r2SCAN+rVV10 predicts that La2Pd4Ge3As (P4mm) has a work of adhesion to MgO(001) by r2SCAN+rVV10 of 0.66 J/m².
r2SCAN+rVV10 predicts that Sc8CN3 (R-3m) has a work of adhesion to MgO(001) by r2SCAN+rVV10 of 0.53 J/m², an energy of the interface with MgO(001) by r2SCAN+rVV10 of 2.32 J/m² and a wetting ratio with MgO(001) by r2SCAN+rVV10 of 0.17.
r2SCAN+rVV10 predicts that Y2Ni3Si5 (Ibam) has a work of adhesion to MgO(001) by r2SCAN+rVV10 of 0.69 J/m².
r2SCAN+rVV10 predicts that Ta2Tc (I4/mmm) has a work of adhesion to MgO(001) by r2SCAN+rVV10 of 2.17 J/m².
r2SCAN+rVV10 gives ThGe (Fm-3m) a work of adhesion to MgO(001) by r2SCAN+rVV10 of 0.90 J/m², an energy of the interface with MgO(001) by r2SCAN+rVV10 of 1.48 J/m² and a wetting ratio with MgO(001) by r2SCAN+rVV10 of 0.40.